DFT results

According to r2SCAN+rVV10//rev-vdW-DF2, the Ti(CH3)(NH2)Cl3* fragmentation step giving Ti(CH3)Cl3* + NH2* on a TiN(100) slab with an N/Ti mixed termination (remark: the same calculation in rev-vdW-DF2 missed its lab check) has a transition-state energy relative to the adsorbed reactant of 1.23 eV.

At the PBEsol ΔSCF on r2SCAN+rVV10 geometries level, a Mo atom (in ClMoO2; bonded to 2 O and Cl, and to Si of the surface) of the adsorbed product of the step Si-H* + MoO2Cl2 → Si-MoO2Cl* + HCl on Si(111), with one H on each top Si atom (coverage 0.87 per nm²) (remark: not checked against measurements; the product may have lower forms; less sure, as electrons probably drifted into a level that the hole pulls down; less sure for a transition metal in a compound) shows a Mo 3d5/2 core-level shift relative to Mo bonded to 2 O and 2 Cl in gas-phase MoO2Cl2 of -3.98 eV.

According to PBEsol, nickel monosilicide (NiSi) (Pnma, No. 62) (MnP-type phase, cell edges b < a < c, stretched along [100] with zero transverse and shear stresses) (remark: the same calculation in r2SCAN missed its lab check; not well converged with the k-mesh, so an early peak may not be real) has an ideal tensile strength σ_ideal at the first Cauchy stress maximum of 4.51 GPa.

At the harmonic transition-state theory on optB88-vdW//rev-vdW-DF2 level, the CH3C(C)NCCHN* fragmentation step giving CH3C(C)NC* + HCN* on a CoAl(110) slab with an Al/Co mixed termination (remark: the same calculation in rev-vdW-DF2 missed its lab check on barriers; the program warned about an electronic state) shows a log10 of the site-normalized backward rate constant in s⁻¹ at unit coverages, 300 °C of -2.4.

According to PBE0-D3(BJ)//ωB97X-D3(BJ), the O-loss channel forming SeO(OH)⁻ in DEA to gaseous SeO2(OH) (remark: not checked against measurements) has a thermodynamic threshold energy at 0 K of 1.20 eV.

At the HISS level, an N dangling bond bonded to two Si, close to the interface of Si3N4 on polar GaN faces (3.3 Å into the amorphous Si3N4 from interface 1, the Ga face, (0001), of GaN against Si3N4, Fermi level at the VBM of GaN, against H2 molecules) (remark: one site in one model; the defect moves or rebonds away from this site; not checked against measurements) shows a formation energy in charge state -1, referenced to the H-passivated site of 3.64 eV.

At the scalar-relativistic PBE0 level, an isolated Kr⁰–Sb⁰ atom pair (zero of energy at infinitely separated atoms, lowest electronic state obtained) (remark: not checked against measurements) shows an interatomic potential at 0.3 Å of 10817.9 eV, an interatomic potential at 0.35 Å of 7388.4 eV, an interatomic potential at 0.4 Å of 5172.2 eV, an interatomic potential at 0.45 Å of 3653.7 eV, an interatomic potential at 0.5 Å of 2666.4 eV and an interatomic potential at 0.6 Å of 1533.0 eV.

At the ωB97M-V//ωB97X-D3(BJ) level, gaseous In(dmae) (name: (2-dimethylaminoethoxo)indium) (remark: not checked against measurements) shows a VIE of 7.82 eV and an adiabatic ionisation energy of 7.60 eV.

According to ωB97M-V//ωB97X-D3(BJ), the gas-phase reaction Ta(O)H⁻ → TaO⁻ + H (remark: not checked against measurements) has a dissociation energy at 0 K of 3.03 eV.

At the rev-vdW-DF2//r2SCAN+rVV10 level, HF/wz-ZnO(10-10) (clean) (coverage 0.75 per nm², reacted: split into F (on Zn) and H (on O), 1 F-H bond opened) (remark: not checked against measurements) shows an energy change on reactive adsorption of the gas-phase molecule (negative if exothermic) of -1.33 eV.

At the r2SCAN+rVV10 level, t-phase Hf0.5Zr0.5O2 (P42/nmc) with 6.25% Y (cation-site basis) and 1.56% compensating O vacancies (O-site basis) (polar-phase (001) in-plane lattice, ε∥ = +2%, this phase in its lowest-energy epitaxial orientation, single quasirandom Hf15Zr15Y2O63 supercell) (remark: the tetragonal cell is distorted, and is tetragonal only on average) shows an O effective coordination number of 3.3 and a mean bond length at O sites of 2.130 Å.

At the HSE06 level, an O atom (bonded to 2 Si at 1.63 Å with an angle of 130°; 0.1 Å into the amorphous ZrO2 from the interface) in a stack of a-ZrO2 on a-SiO2 (remark: one small model of the interface) shows an O IAO charge (ground state) of -0.94 e.